Simulation summary

formula  symmetry  system  method  remark  surface energy per unit area [J/m^2]
CsVI3(10-10) surface  No. 194  slab thickness = 6.9 Å  PBEsol+U  not the ground state; doubtful: it includes the strain energy of another functional's geometry  0.1
Cs2HgClBr3  Immm  (100) surface, 13.6 Å film  hybrid DFT (HSE06)  -  0.1
LaTiIr2Ga(100) surface  No. 119  slab thickness = 8.1 Å  DFT (PBEsol)  -  1.6
Ba2AuN  R-3m  (11-20) surface, 10.0 Å film  hybrid DFT (HSE06)  -  0.4
Au3Cu(11-20) surface  No. 166  slab thickness = 7.1 Å  DFT (r2SCAN)  -  1.2
Co2NiCu3(11-20) surface  No. 156  slab thickness = 6.2 Å  DFT (r2SCAN)  -  2.1
TaWC2  P-6m2  (11-20) surface, 7.4 Å film  hybrid DFT (HSE06)  doubtful: it includes the strain energy of another functional's geometry  3.4
ZnAl2Se4  I-42m  (101) surface, 4.9 Å film  PET-MAD-S 1.6 (machine-learned potential)  -  0.5
Cd2HgZn2Se5(11-20) surface  No. 160  slab thickness = 4.2 Å  SG4  doubtful: it includes the strain energy of another functional's geometry  0.2
ScTlGeCl6(11-20) surface  No. 149  slab thickness = 13.4 Å  PET-OMat-S (machine-learned potential)  -  0.1
YNiCuZn(11-20) surface  No. 160  slab thickness = 6.2 Å  DFT (r2SCAN)  -  1.5
GeSiO4(010) surface  No. 7  slab thickness = 21.2 Å  DFT (PBEsol)  -  1.5
CsPbAs  R3m  (010) surface, 10.9 Å film  r2SCAN+rVV10  -  0.4
CsAlSe2(110) surface  No. 40  slab thickness = 13.8 Å  DFT (r2SCAN)  -  0.4
HfW2TiO8(001) surface  No. 71  slab thickness = 10.3 Å  DFT (r2SCAN)  -  1.2
AgSnBi(10-11) surface  No. 166  slab thickness = 11.5 Å  r2SCAN+SOC  doubtful: it includes the strain energy of another functional's geometry  0.4
KIrSe2(11-20) surface  No. 166  slab thickness = 7.7 Å  PET-OMAD-S (machine-learned potential)  -  0.9
W2Mo13(110) surface  No. 2  slab thickness = 8.4 Å  MACE-MPA-0 (machine-learned potential)  doubtful: a label or description may not fit the structure that was computed  3.2
VCo3Ni4(100) surface  No. 139  slab thickness = 8.6 Å  DFT (r2SCAN)  doubtful  2.6
BVO (BiVO4)  No. 5  (100) slab, slab thickness = 6.3 Å  DFT (PBEsol)  -  0.4
Ag4Cu  P4/mmm  (101) surface, 8.4 Å film  PET-MAD-S 1.6 (machine-learned potential)  -  1.1
LaAg2Sn2  I4/mmm  (100) surface, 4.5 Å film  hybrid DFT (HSE06)  doubtful: it includes the strain energy of another functional's geometry  0.9
Mg2InBi(100) surface  No. 59  slab thickness = 13.3 Å  DFT (r2SCAN)  doubtful: the cells may differ in a second way, such as a distortion that only some of them made, so their differences needn't come from the stated change  0.3
Ta3C2(0001) surface  No. 167  slab thickness = 9.9 Å  DFT (LDA)  doubtful: it includes the strain energy of another functional's geometry  4.0
Au4Ag7Sb  C2/m  (110) surface, 11.2 Å film  r2SCAN+D3(BJ)  -  1.3
Ag5Al2(110) surface  No. 139  slab thickness = 6.5 Å  DFT (r2SCAN)  -  1.0
SrCa5O6(010) surface  No. 12  slab thickness = 15.4 Å  rigid-ion Morse (force field)  -  1.5
MgPb2SSe2(100) surface  No. 44  slab thickness = 6.1 Å  DFT (PBEsol)  -  0.7
V5W4Cr(110) surface  No. 123  slab thickness = 8.5 Å  DFT (r2SCAN)  -  3.1
Ti5GeSb2(101) surface  No. 140  slab thickness = 6.9 Å  DFT (PBEsol)  -  1.7
V2FePt3(010) surface  No. 65  slab thickness = 5.7 Å  DFT (r2SCAN)  not the ground state  2.7
zirconium dodecaboride (ZrB12)  No. 225  (001) slab, slab thickness = 7.4 Å  hybrid DFT (HSE06)  doubtful: it includes the strain energy of another functional's geometry  4.3